DFT results

| Formula | Case | Functional | Remark | ETS − E(gas-phase reactant) [eV] |
|---|---|---|---|---|
| the reaction Ru(acac)2(CO)2* → Ru(CH3C(O)CHC(CH2)O)(acac)(CO)2* + H* on Ru(10-15) precovered with 4.1 CH3 per nm² | 1.69 nm² cell, acac: acetylacetonate | r2SCAN+rVV10//rev-vdW-DF2 | the same calculation in rev-vdW-DF2 missed its lab check on clean surfaces' barriers; any barrier to entering the layer is left out | -2.54 |